Simulation summary

- Na2NiO4Pb [P2/m], F on the O site (next to 3 Na, 2 Ni and 1 Pb), doped with 12.5% fluorine: r²SCAN cell length a 5.500 angstrom, lattice parameter b 3.291 angstrom, lattice constant c 5.731 angstrom, average nearest-neighbor distance at the 6-coordinate dopant site 2.375 angstrom, relative variation of the volume per atom 3.638 %
- Ca2Pd3AuGa4 [P-4m2]: r²SCAN cell length a 4.211 angstrom, lattice constant c 10.77 angstrom
- CaPd12Sn3 [P4/mmm], Au on the Pd site (site 2 of 5), doped with 4.17% gold: r²SCAN cell length a 4.050 angstrom, lattice constant c 15.99 angstrom, average nearest-neighbor distance at the 12-coordinate dopant site 2.846 angstrom, relative variation of the volume per atom 0.642 %
- Ru2Al3 [I4/mmm], Pb substituting for Ru, 1 in 18: r²SCAN cell length a 3.099 angstrom, lattice constant c 14.41 angstrom, average nearest-neighbor distance at the 14-coordinate dopant site 2.907 angstrom, relative variation of the volume per atom 2.340 %
- GaSb3Zr2 [P-4m2], Nb on the Zr site, 1 in every 8 substituted: r²SCAN cell length a 3.916 angstrom, lattice constant c 8.724 angstrom, average nearest-neighbor distance at the 9-coordinate dopant site 2.951 angstrom, relative variation of the volume per atom -1.292 %
- SbSc4Te3 [Cmmm]: r²SCAN cell length a 8.342 angstrom, lattice parameter b 11.78 angstrom, lattice constant c 4.162 angstrom
- F5GaHf [C2/c], Ta on the Hf site, 1 in every 4 substituted: PBEsol cell length a 9.534 angstrom, lattice parameter b 7.481 angstrom, lattice constant c 8.005 angstrom, average nearest-neighbor distance at the 6-coordinate dopant site 1.989 angstrom, relative variation of the volume per atom -2.097 %
- CI2Y2 [R-3m]: r2SCAN+D3(BJ) cell length a 3.857 angstrom, lattice constant c 31.40 angstrom